First-principles data

With transition-state theory on optB88-vdW//r²SCAN+rVV10, we obtain for tetraisopropoxohafnium adsorbed on a full inhibitor layer of acetylacetone (enol) (bound by Hacac → C5H7O2* + ½ H2; 2.7 per nm²) on clean (110) facet of W (1.48 nm² supercell, gas pressure 10 Pa) (remark: not checked against measurements; with estimated vibrations) a log10 of the equilibrium fractional coverage by the intact molecule, ignoring reactions (250 °C) of -5.8.

With transition-state theory on optB88-vdW//r²SCAN+rVV10, we obtain for MoO2Cl2 adsorbed on a full inhibitor layer of pyridine (bound by pyridine → C5H4N* + ½ H2; 4.5 per nm²) on clean TiN(100) (1.78 nm² supercell, gas pressure 10 Pa) (remark: not checked against measurements; the adsorbed precursor is ionized, so this holds only at about one per cell; with estimated vibrations) a log10 of the equilibrium fractional coverage by the intact molecule, ignoring reactions (400 °C) of -4.8.

Calculations on tricarbonyl(2,3-dimethylbutadiene)ruthenium adsorbed on a full inhibitor layer of acetylacetone (enol) (bound by Hacac → C5H7O2* + ½ H2; 2.5 per nm²) on clean (0001) facet of Ru (1.57 nm² supercell, gas pressure 10 Pa) with transition-state theory on rev-vdW-DF2//r²SCAN+rVV10 (remark: not checked against measurements; it binds more strongly between the inhibitors; rates may be too high at low temperature; with estimated vibrations) yield a log10 of the equilibrium fractional coverage by the intact molecule, ignoring reactions (250 °C) of -9.0.

With transition-state theory on r²SCAN+rVV10, we obtain for bis(ethylcyclopentadienyl)ruthenium adsorbed on a full inhibitor layer of butyltrihydroxysilane (bound by Si(nBu)(OH)3 + H* → SiC4H11O2* + H2O; 2.8 per nm²), less one molecule per cell, on OH-terminated amorphous SiO<sub>2</sub> (4.1 OH nm⁻²) (1.45 nm² supercell, gas pressure 10 Pa) (remark: not checked against measurements; one patch of a glass that a learned potential made; the slab has a lower form; with estimated vibrations) a log10 of the equilibrium fractional coverage by the intact molecule, ignoring reactions (250 °C) of -5.2.

With transition-state theory on optB88-vdW//r²SCAN+rVV10, we obtain for RuO4 adsorbed on a full inhibitor layer of trichloro(propyl)silane (bound by Si(nPr)Cl3 + H* → SiC3H7Cl2* + HCl; 2.6 per nm²), less one molecule per cell, on NH<sub>2</sub>/NH-terminated amorphous Si<sub>3</sub>N<sub>4</sub> (4.3 NH<sub>2</sub>/nm², 4.3 NH/nm²) (1.16 nm² supercell, gas pressure 10 Pa) (remark: not checked against measurements; one patch of a glass that a learned potential made; the slab has a lower form; with estimated vibrations) a log10 of the equilibrium fractional coverage by the intact molecule, ignoring reactions (250 °C) of -6.3.

Calculations on Mo(CO)6 adsorbed on a full inhibitor layer of (dimethylamino)trimethylsilane (bound by SiMe3(NMe2) + H* → SiC3H9* + C2H7N; 2.7 per nm²) on amorphous Al2O3 with 7.2 OH per nm² (1.11 nm² cell, gas at 10 Pa) with transition-state theory on rev-vdW-DF2//r²SCAN+rVV10 (remark: not checked against measurements; one patch of a glass that a learned potential made; the slab has a lower form; with estimated vibrations) yield a log10 of the equilibrium fractional coverage by the intact molecule, ignoring reactions (250 °C) of -8.2.

Calculations on (cyclopentadienyl)tris(dimethylamido)hafnium adsorbed on a full inhibitor layer of isopropanol (bound by iPrOH + OH* → C3H7O* + H2O; 5.0 per nm²), less one molecule per cell, on OH-terminated amorphous HfO<sub>2</sub> (6.7 OH nm⁻²) (1.19 nm² supercell, gas pressure 10 Pa) with transition-state theory on r²SCAN+rVV10 (remark: not checked against measurements; one patch of a glass that a learned potential made; with estimated vibrations) yield a log10 of the equilibrium fractional coverage by the intact molecule, ignoring reactions (250 °C) of -9.5.